Simulation summary

Compound  Space group  System  measured  Functional  Remark  Result
Hf3ZrN4  Pm-3m  -  -  r2SCAN  -  modulus of rigidity 165 GPa; Young's modulus 413 GPa
rhombohedral Rb6K6WO6  R-3, No. 148  -  -  r2SCAN, for the best-conducting or the mean polarisation  -  lowest plasmon resonance energy (max-conductivity or avg. polarization) 2.05 eV
tetragonal Fe2GeS4  P-42m, No. 111  -  Fe2GeS4 (phase not stated): ordered moment 3.6 μB (for Fe, 4.2 K, Fe II site)  r2SCAN  -  maximum local magnetic moment 3.13 μB; magnetization 0.00 T; E(lowest non-FM order) − E(FM) -211 meV per magnetic atom
triclinic K6NaGeVO8  P-1, No. 2  -  -  HSE06  -  calculated band-gap energy 4.68 eV
monoclinic BiSbC3H6Te2Cl2  Pm, No. 6  -  -  rev-vdW-DF2  -  average volume per atom 18.4 Å³ per atom
Cd4ZnTe5  R3m  -  -  HSE06+D3  -  average volume per atom 32.3 Å³ per atom
triclinic Rb12Th6P2Se17  P1, No. 1  -  -  r2SCAN+rVV10  -  density 5.06 g/cm3; E_compound − E_competing phases 52 meV atom⁻¹; atomisation energy per atom 4.43 eV per atom
tetragonal Zn3CoS4  I-42m, No. 121  -  -  r2SCAN  -  total magnetic moment per atom 0.00 μ_B/atom
cubic TlPaO3  Pm-3m, No. 221  -  -  r2SCANh  without LO-TO splitting  highest phonon wavenumber at q = 0 (without LO–TO splitting) 406 cm^-1
monoclinic (NO)(PF6)  Cm, No. 8  -  -  BSE on r2SCAN  -  N K-edge linear dichroism 25.90 Mb; BSE core-exciton binding energy of the first N K-edge peak 9.3 eV
Mg3AlHfTi3N8  R-3m  -  -  PBEsol  -  total magnetic moment per atom 0.00 μ_B/atom
MgGaAl2  P4/mmm  -  -  r2SCAN+rVV10  -  total magnetic moment per atom 0.00 μ_B/atom
trigonal InGe2Te  P-3m1, No. 164  start: r²SCAN  -  GW (G0W0 from r2SCAN)  -  calculated band-gap energy 0.49 eV
monoclinic BeAs2  C2/c, No. 15  temperature: 300  -  r2SCAN  -  LTC in the direction of easiest heat flow at 300 K from the phonon Boltzmann equation at the r2SCAN level 48.74 W m⁻¹ K⁻¹; isotopically pure average lattice thermal conductivity at 300 K (r2SCAN, BTE) 44.92 W m⁻¹ K⁻¹; relative weight of four-phonon processes in the scattering of heat-conducting phonons at 300 K (r2SCAN Boltzmann transport) 6.2 %; phonon MFP at 50% of cumulative κ_L at 300 K from the Boltzmann transport equation with r2SCAN 421.1 nm; κ_ph,a (300 K, r2SCAN BTE) 48.52 W m⁻¹ K⁻¹; lattice contribution to the thermal conductivity along b at 300 K (Boltzmann transport, r2SCAN meta-GGA) 46.39 W m⁻¹ K⁻¹
PbTi3O7  Cm  -  -  HSE06, of the electrons alone, at long wavelengths  -  birefringence 0.154; refractive index (RI) 2.346
Rb2PbGe  C2  -  -  r2SCAN+rVV10  -  formation enthalpy -0.29 eV per atom
Al7Ta3N12  P31m  -  -  PBEsol  -  formation enthalpy -1.18 eV per atom
rhombohedral Li2MgSn2Te4  R-3m, No. 166  -  -  HSE06  -  calculated band-gap energy 1.04 eV
rhombohedral ordered Ga0.5Al0.5N  R3m, No. 160  temperature: 300, grain: 20  -  r2SCAN  -  c-axis phonon thermal conductivity κ_ph at T = 300 K (Boltzmann transport equation, r²SCAN meta-GGA) 77.14 W m⁻¹ K⁻¹
trigonal Mg4HfN4  P-3m1, No. 164  -  -  r2SCAN  -  average volume per atom 12.5 Å³ per atom
monoclinic RbB18N18(N3)  Pm, No. 6  -  -  r2SCAN+rVV10  -  average volume per atom 10.3 Å³ per atom
Na2Si2O5  I41  -  -  r2SCAN  -  bulk modulus B 47 GPa
Pt5Al2O4  R3m  -  -  r2SCAN  -  density 13.82 g/cm3; E_compound − E_competing phases 28 meV atom⁻¹; electronic density of states at the Fermi level N(E_F) 0.30 per eV per atom
cubic Co3Ge4Si3  Im-3m, No. 229  -  -  HSE06 with spin-orbit coupling  -  reciprocal-space spacing of the Weyl points (WPs) closest to the Fermi level with the HSE06 hybrid functional 0.00 Å⁻¹; log10 of the conduction electron concentration in cm⁻³ at 300 K (HSE06) 19.1
tetragonal HfNb2Sn  P4_2/mmc, No. 131  -  -  r2SCAN  -  modulus of rigidity 41 GPa; Young's modulus 111 GPa
tetragonal OsPtAl2  P4/mmm, No. 123  (101) surface plane  -  r2SCAN  -  surface energy σ 2.41 J/m²
cubic CdSeS  P2_13, No. 198  temperature: 600, bands: hse06, carriers: holes, doping: 19  -  AMSET without the carriers' screening of phonons (r2SCAN's bands fitted to HSE06's, with spin-orbit coupling)  -  Seebeck coefficient calculated with AMSET at 600 K and a hole concentration of 10¹⁹ cm⁻³ 438 μV K⁻¹; AMSET-calculated p-type power factor maximized over carrier concentration at 600 K 18.4 μW/(cm K²); doping-optimised p-type AMSET power factor along the most favourable axis at 600 K 18.4 μW/(cm K²); AMSET peak σS² along the most favorable axis divided by σS² along the least favorable axis at equal p-type doping and 600 K 1.0; peak p-type ZT at 600 K with an assumed lattice thermal conductivity 0.69
orthorhombic In2AlN3  Cmc2_1, No. 36  -  -  evGW0  -  calculated band-gap energy 2.30 eV
hexagonal BeCo2O4  P6_3mc, No. 186  -  -  r2SCAN  -  density 5.61 g/cm3; E_compound − E_competing phases 13 meV atom⁻¹; atomisation energy per atom 5.31 eV per atom
rhombohedral NaCaAt3  R3c, No. 161  -  -  r2SCAN  -  bulk modulus B 16 GPa
trigonal Lu3SiSe2  P-3m1, No. 164  spin-orbit: if heavy  -  the Boltzmann equation for a metal (on r2SCAN's electron-phonon coupling, with PBEsol's spin-orbit correction)  -  phonon-limited electrical resistivity at 300 K 24.67 μΩ·cm; r2SCAN electron-phonon resistivity at 300 K in the lowest-resistivity direction, including any SOC correction 23.69 μΩ·cm; maximum-to-minimum directional resistivity ratio from r2SCAN with any spin-orbit coupling correction 1.06; electron λ_mfp (300 K, r2SCAN, any SOC correction applied) 8.5 nm; τ_Drude (300 K, r2SCAN, SOC-corrected where applicable) 10.4 fs; 300 K resistivity of 8-nm-wide square nanowires from r2SCAN, corrected for spin-orbit interaction where applicable 52.1 μΩ·cm
Cs2Ni2W3O12  P213  temperature: 300  -  Boltzmann equation in r2SCAN+U  without scattering by spins  orientation-averaged phonon thermal conductivity at T = 300 K from r²SCAN+U Boltzmann transport calculations 0.78 W m⁻¹ K⁻¹; minimum over directions of the lattice thermal conductivity κ_l at 300 K from Boltzmann transport using r2SCAN with a Hubbard U correction 0.78 W m⁻¹ K⁻¹; κ_L,max/κ_L,min at 300 K from the r²SCAN+U phonon BTE 1.00